Q: What does DFT (PBEsol) give for a (1 1 1) slab of cubic Ag₂O (10.9 Å thin film)?
A: The ionization potential is 5.04 eV.

Task: estimate the DFT (PBE) result for half-Heusler ZrCoSb.
Answer: calculated widest gap near the Fermi level 1.078 eV and calculated gap between filled and empty levels 1.078 eV

Task: estimate the DFT (PBEsol) result for face-centered cubic Ac.
Answer: volume 42.3 Å³ per atom

Q: What does PBEsol+D3 give for a (1 1 0) slab of zinc blende GaN (4.8 Å thin film) (remark: doubtful: it includes the strain energy of another functional's geometry)?
A: The surface energy is 2.38 J/m².

Q: What does DFT (PBEsol) give for a neutral Sb-on-Te antisite (Sb_Te) (site 1 of 6) in a sheet of Bi₃SbTe₆ (20-site supercell, all Δμ = 0 relative to the elemental phases) (remark: doubtful: it includes the strain energy of another functional's geometry)?
A: The formation energy is 1.24 eV.

Q: What does SevenNet-l3i5+D3(BJ) (machine-learned potential) give for a (1 0 0) slab of ordered In₀.₅Ga₀.₅As₀.₅Sb₀.₅ (Pmm2, orthorhombic) (10.9 Å thin film)?
A: The surface energy is 0.56 J/m².

Q: What does DFT (PBE) give for MoCr₂Si₆ (C222, orthorhombic)?
A: The lattice constant a is 4.510 Å, the lattice constant b is 7.765 Å and the lattice constant c is 6.450 Å.

Task: estimate the PET-OMat-S (machine-learned potential) result for a (101̄0) slab of sederholmite (NiSe) (9.5 Å thin film).
Answer: surface energy 0.45 J/m²

Q: What does PBE+D4 give for Si substituting for Al (site 1 of 4) in CuAl7 (C2/m) (1 in 21) (remark: doubtful: the cell isn't fully relaxed)?
A: The substitution energy is 0.25 eV.

Task: estimate the DFT (PBE) result for In2GaAl3P6 (Cm).
Answer: static dielectric constant 12.0

Task: estimate the r2SCAN+SOC result for La₃Au₄Sn₄ (Immm, orthorhombic) (remark: doubtful: it includes the strain energy of another functional's geometry).
Answer: formation energy -0.82 eV per atom

Task: estimate the DFT (PBEsol) result for a (1 0 0) slab of La₃Sc (Imm2, orthorhombic) (5.4 Å thin film).
Answer: mean distance to the nearest neighbour 3.305 Å, distance between the film's outermost nuclei 3.681 Å and shortest distance between two atoms 3.120 Å

Task: estimate the DFT (PBE) result for a (1 0 0) slab of body-centered tetragonal ZnO (5.6 Å thin film) (remark: doubtful: it includes the strain energy of another functional's geometry).
Answer: surface energy 0.63 J/m²

Q: What does DFT (PBEsol) give for the (101) surface of PtS (P42/mmc) (9.0 Å film)?
A: The ionization potential is 5.43 eV.

Q: What does DFT (PBE) give for a (101̄0) slab of AlN (13.5 Å thin film)?
A: The surface energy is 2.17 J/m².

Task: estimate the r2SCAN+SOC result for In at the Pb position (In_Pb) in Ag₅Pb₂O₆ (P3̄1m, trigonal) (substitution level 1/4).
Answer: density of states within about 0.4 eV of the Fermi level 0.061 states/eV per atom

Task: estimate the RPBE result for C at the N position (C_N) (site 3 of 6) in ordered Ga₀.₅Al₀.₅N (P3m1, trigonal) (substitution level 1/24) (remark: doubtful: the moment doesn't fit the electron count, so bands are partly filled on this k-mesh).
Answer: net spin moment of the cell 0.750 μB and largest spin moment on one atom 0.137 μB

Task: estimate the DFT-LDA result for a (1 0 0) slab of CuAl₅ (Cmmm, orthorhombic) (3.9 Å thin film).
Answer: calculated band gap 0.00 eV

Task: estimate the HSE03 result for a (112̄0) slab of ordered InP₀.₅As₀.₅ (P3m1, trigonal) (8.6 Å thin film).
Answer: calculated smallest direct gap 1.704 eV

Q: What does DFT (PBE) give for ordered Y₂Hf₀.₅Zr₁.₅O₇ (R3̄m, rhombohedral) (remark: doubtful)?
A: The hole mass (harmonic mean over directions) is 0.824 m_e.

Q: What does MACE-MPA-0 (machine-learned potential) give for a (0 0 1) slab of RuO₂ (P4₂/mnm, tetragonal) (4.6 Å thin film)?
A: The surface energy is 1.74 J/m².

Task: estimate the DFT (PBEsol) result for a (112̄0) slab of ordered Mg₀.₂Zn₀.₈S (R3m, rhombohedral) (3.9 Å thin film).
Answer: electron affinity 3.28 eV

Q: What does DFT (PBE) give for a (1 0 1) slab of ordered Al₀.₅In₀.₅ (P4/mmm, tetragonal) (12.9 Å thin film)?
A: The surface energy is 0.40 J/m².

Q: What does r2SCAN meta-GGA give for Rh at the Ru position (Rh_Ru) (next to 3 Ge, 6 Ru and 4 Si) in ordered RuGe₀.₅Si₀.₅ (P2₁, monoclinic) (substitution level 1/16) (remark: doubtful: it includes the strain energy of another functional's geometry)?
A: The substitution energy is -0.13 eV.

Task: estimate the r2SCAN meta-GGA result for Zr at the Hf position (Zr_Hf) in TiHfNbC₃ (P3m1, trigonal) (25% Zr doping).
Answer: density of states within about 0.4 eV of the Fermi level 0.245 states/eV per atom

Q: What does PBE+D3(BJ) give for a sheet of TaMoS4 (Cm) (1 layer)?
A: The calculated band gap is 0.00 eV.

Q: What does DFT (PBEsol) give for In₂GaAl₃N₆ (Cm, monoclinic)?
A: The lattice constant a is 12.02 Å, the lattice constant b is 3.246 Å and the lattice constant c is 7.715 Å.

Q: What does DFT (PBEsol) give for a (112̄0) slab of AlCu (P6̄m2, hexagonal) (4.1 Å thin film)?
A: The surface energy is 1.43 J/m².

Q: What does DFT (PBEsol) give for Si at the C position (Si_C) in beta-Mn-type Mo₃Al₂C (substitution level 1/4)?
A: The density of states within about 0.4 eV of the Fermi level is 0.629 states/eV per atom.

Q: What does DFT-LDA give for KNi₂Se₂ (I4/mmm, tetragonal) (remark: doubtful: the average over energy may be far from the value at the Fermi level itself, and can even change the other way)?
A: The density of states within about 0.4 eV of the Fermi level is 1.103 states/eV per atom.

Task: estimate the EAM (force field) result for a (0 1 0) slab of ordered W₀.₇₅Mo₀.₂₅ (P2₁/m, monoclinic) (6.7 Å thin film).
Answer: surface energy 2.46 J/m²

Q: What does DFT (PBE) give for a (0 1 0) slab of HgPb₂Sn (Cm, monoclinic) (6.8 Å thin film) (remark: doubtful)?
A: The density of states at the Fermi level is 0.377 states/eV per atom.